formula & system & functional & remark & ΔE$_{vac}$(doped) − ΔE$_{vac}$(undoped), both taken as the originally higher-E$_{vac}$ face minus the originally lower one [eV] \\
\hline
vacuum-separated HfO$_2$ (010) slab containing 6 cation planes and constructed from the non-centrosymmetric orthorhombic structure (space group Pca2_1) & polar axis c, 2×1 cell, bare, doped with 2 Gd for Hf and 1 O vacancy per 53 Å² cell, dopants in the middle layers & LDA on r²SCAN+rVV10 geometries & not checked against measurements; includes the doped film's leaving its phase; its sign can depend on which middle layer the dopants took & -0.32 \\
vacuum-separated Hf$_{0.5}$Zr$_{0.5}$O$_2$ (100) slab containing 6 cation planes and constructed from the non-centrosymmetric orthorhombic structure (space group Pca2_1) & polar axis c, Hf and Zr in alternate planes, 1×2 cell, bare, doped with 1 Y for Hf and 1 interstitial H per 51 Å² cell, dopants in the middle layers & LDA on r²SCAN+rVV10 geometries & not checked against measurements; the doped film is only metastable; its sign can depend on which middle layer the dopants took & -0.31 \\